With LDA, we obtain for Y3NbO7 (space group C2221) (remark: doubtful: it includes the strain energy of another functional's geometry) an energy of formation of -3.9 eV/atom.